First-principles data

compound & space group & system & theory & result \\
\hline
Cu2InAlO4 & C2/m & - & DFT-PBE & lattice constant a 11.65 Å; lattice constant b 3.097 Å; lattice constant c 5.490 Å; β of the conventional cell 98.23 ° \\
Ge$_3$Si$_3$N$_8$ & #6 & - & DFT-PBE & lattice constant a 7.872 Å; lattice constant b 3.017 Å; lattice constant c 7.900 Å \\
CdLi & #227 & manganese replacing lithium, substitution level 1/16 & DFT (LDA) & lattice constant a 6.459 Å; mean distance from the doped site to its 8 nearest neighbours 2.798 Å; change in volume per atom -0.797 % \\
AlGa$_2$In$_3$N$_6$ & #156 & - & DFT-r2SCAN & lattice constant a 3.343 Å; lattice constant c 16.46 Å \\
HfMgSi$_2$O$_7$ & #5 & copper replacing magnesium, substitution level 1/4 & DFT-PBE & lattice constant a 6.627 Å; lattice constant b 8.491 Å; lattice constant c 4.763 Å; mean distance from the doped site to its 6 nearest neighbours 2.296 Å; change in volume per atom 0.329 % \\
TiNiSi2 & Pmmn & - & DFT-PBEsol & lattice constant a 3.847 Å; lattice constant b 5.597 Å; lattice constant c 4.852 Å; density 5.173 g/cm³; mean distance to the nearest neighbour 2.373 Å; shortest distance between two atoms 2.297 Å \\
Si & I41/amd & under +1% of biaxial strain in the (001) plane & DFT-PBE & lattice constant a 3.905 Å; lattice constant c 5.427 Å \\
HfLi$_8$O$_6$ & #148 & nitrogen replacing oxygen, with 16.7% nitrogen & DFT-PBEsol & lattice constant a 5.497 Å; lattice constant c 15.48 Å; mean distance from the doped site to its 7 nearest neighbours 2.108 Å; change in volume per atom 2.896 % \\
Cd6S5Se & Cm & Zn substituting for Cd (site 1 of 6), 1 in 18 & DFT-r2SCAN & lattice constant a 15.38 Å; lattice constant b 4.181 Å; lattice constant c 9.928 Å; mean distance from the doped site to its 4 nearest neighbours 2.408 Å; change in volume per atom -1.369 % \\
Ni$_2$CeSiGe & #107 & - & DFT-PBE & lattice constant a 4.086 Å; lattice constant c 9.679 Å; density 7.362 g/cm³; mean distance to the nearest neighbour 2.491 Å; shortest distance between two atoms 2.314 Å \\
Al$_3$Ga$_4$Sb$_7$ & #8 & germanium replacing gallium (site 3 of 4), substitution level 1/12 & DFT-r2SCAN & lattice constant a 7.571 Å; lattice constant b 4.373 Å; lattice constant c 24.92 Å; mean distance from the doped site to its 4 nearest neighbours 2.711 Å; change in volume per atom 0.776 % \\
ZrHf$_6$C$_7$ & #166 & scandium replacing hafnium (site 2 of 3), with 16.7% scandium & DFT-PBE & lattice constant a 3.294 Å; lattice constant c 56.58 Å; mean distance from the doped site to its 6 nearest neighbours 2.358 Å; change in volume per atom 0.283 % \\